Calculated properties

formula & case & theory & remark & result \\
\hline
2H-molybdenum diselenide & silver replacing molybdenum, dopant-favourable growth limit, (Δμ_Ag, Δμ_Mo) = (-0.16, -2.17) eV with respect to the elements & r2SCAN+rVV10 with HSE06 band edges & the defect may not keep this charge in a larger cell; not checked against measurements & defect formation energy at the valence band maximum (q = -4) 8.50 eV \\
aqueous cleavage of the Si-O bond of Si(OSiH3)2(O⁻)-OSiH3 (a cluster model of SiO2 in an alkali) by HF2⁻ & explicit solvation by 3 further H2O, 1 mol dm⁻³ etchant, by an associative mechanism & ωB97M-V/SMD//B3LYP-D4 & this method missed its lab check; continuum solvation is poor at so high a charge & overall free-energy barrier ΔG‡ (25 °C, largest climb from the reactants or any earlier minimum) 51.1 kJ mol⁻¹; log10 of the per-bond transition state theory rate in s⁻¹ at 25 °C in 1 M etchant 3.8; common logarithm of the per-bond second-order rate constant k$_2$ in L mol⁻¹ s⁻¹ (Eyring theory, 25 °C, infinite dilution) 5.3 \\